Computed values

formula  space group  system  functional  result
MnFeNi4Ga2  P4/mmm  +1% uniaxial strain along [001]  PBEsol+DMFT  largest lasting moment of a d shell in the paramagnet 3.501 μB; largest instantaneous moment of a d shell 3.660 μB
Pd5MnSi  P4/mmm, tetragonal  ε_biax = +3.6% in the (001) plane  PBEsol+DMFT  largest lasting moment of a d shell in the paramagnet 4.165 μB; largest instantaneous moment of a d shell 4.239 μB
Al2Co3Mo3  R32, rhombohedral  -  PBEsol+DMFT  largest lasting moment of a d shell in the paramagnet 0.191 μB; largest instantaneous moment of a d shell 1.762 μB; mass enhancement of the quasiparticles 1.299
AlIrTiCa  F-43m, cubic  -  PBEsol+DMFT  largest lasting moment of a d shell in the paramagnet 0.074 μB; largest instantaneous moment of a d shell 1.660 μB
FeMn2As  F-43m, cubic  uniaxially strained by -0.5% along [111]  PBEsol+DMFT  largest lasting moment of a d shell in the paramagnet 2.783 μB; largest instantaneous moment of a d shell 3.085 μB
BiNi9Sb2O3  P-3m1, trigonal  -  PBEsol+DMFT  largest lasting moment of a d shell in the paramagnet 0.349 μB; largest instantaneous moment of a d shell 1.042 μB; mass enhancement of the quasiparticles 2.541
Zn2Ni12CuAg  Cmmm  -0.75% biaxial strain in the (001) plane  PBEsol+DMFT  largest lasting moment of a d shell in the paramagnet 0.256 μB; largest instantaneous moment of a d shell 1.015 μB; mass enhancement of the quasiparticles 2.119
Ni2Fe3  P4/mmm, tetragonal  -  PBEsol+DMFT  largest lasting moment of a d shell in the paramagnet 2.023 μB; largest instantaneous moment of a d shell 2.477 μB
V3CP  Cmcm  -  PBEsol+DMFT  largest lasting moment of a d shell in the paramagnet 0.183 μB; largest instantaneous moment of a d shell 1.817 μB; mass enhancement of the quasiparticles 1.234
AgPt2CoAl4  Cmmm  -  PBEsol+DMFT  largest lasting moment of a d shell in the paramagnet 0.327 μB; largest instantaneous moment of a d shell 1.378 μB; mass enhancement of the quasiparticles 1.306
Ni2Pt2Co3Ru  P-4m2, tetragonal  under an applied pressure of 4 GPa  PBEsol+DMFT  largest lasting moment of a d shell in the paramagnet 1.322 μB; largest instantaneous moment of a d shell 1.774 μB; mass enhancement of the quasiparticles 2.457
Al2PdFe2B2  Cmmm, orthorhombic  -2.4% biaxial strain parallel to (001), zero out-of-plane strain  PBEsol+DMFT  largest lasting moment of a d shell in the paramagnet 0.632 μB; largest instantaneous moment of a d shell 1.742 μB; mass enhancement of the quasiparticles 2.002
NiCo3  P-6m2, hexagonal  -  PBEsol+DMFT  largest lasting moment of a d shell in the paramagnet 0.751 μB; largest instantaneous moment of a d shell 1.606 μB; mass enhancement of the quasiparticles 2.092
PtRhLaSi2  P4/nmm, tetragonal  -  PBEsol+DMFT  largest lasting moment of a d shell in the paramagnet 0.054 μB; largest instantaneous moment of a d shell 1.193 μB; mass enhancement of the quasiparticles 1.038
Ni3Li  Pmm2  -  PBEsol+DMFT  largest lasting moment of a d shell in the paramagnet 0.330 μB; largest instantaneous moment of a d shell 1.014 μB; mass enhancement of the quasiparticles 2.215
TaVO4  P2/c, monoclinic  -  PBEsol+DMFT  largest lasting moment of a d shell in the paramagnet 1.927 μB; largest instantaneous moment of a d shell 2.139 μB